DFT results

Crystal & System & Theory & Remark & Result \\
\hline
cubic In$_{2}$O$_{3}$ & Ni$_\text{In}$ center, 8a site, CN = 6 (O), d$_{avg}$ = 2.18 Å & HSE06 & - & Ni–O nearest-neighbour bond length for charge +1 1.93 Å; displacement of Ni from the lattice site in charge state +1 0.00 Å; Ni–O nearest-neighbour bond length for charge 0 1.96 Å; displacement of Ni from the lattice site in charge state 0 0.00 Å; Ni–O nearest-neighbour bond length for charge -1 2.13 Å; displacement of Ni from the lattice site in charge state -1 0.00 Å \\
V_O near the a-Al$_{2}$O$_{3}$/a-InGaZnO$_{4}$ interface & 2.4 Å into the amorphous InGaZnO4 from interface 1, total charge +1, reaction: H in the O vacancy → the vacancy + H on a nearby anion & r²SCAN & one path at one site in one model; the reactants have a lower arrangement; the products have a lower arrangement; only H's modes are counted; not checked against measurements & zero-point energy correction to the forward activation energy, with hydrogen -0.075 eV; ZPE correction to the forward barrier (D) -0.053 eV; change in reverse barrier height due to zero-point energy, H case -0.184 eV; ZPE correction to the reverse activation energy (D) -0.130 eV; ZPE correction to the reaction energy (H) 0.109 eV; reaction-energy shift from zero-point motion for ²H 0.077 eV \\